BeICl (No. 15) was studied in r2SCAN+rVV10, where its net magnetization equals 0.00 Bohr magnetons per atom.